Calculated properties

Q: What does PET-OMAD-S (machine-learned potential) give for MgHgCdSe3 (P3m1)?
A: The formation energy is -0.65 eV per atom.

Task: estimate the optB88-vdW result for CoPtSi (P63/mmc) (remark: doubtful: it includes the strain energy of another functional's geometry).
Answer: formation energy -0.33 eV per atom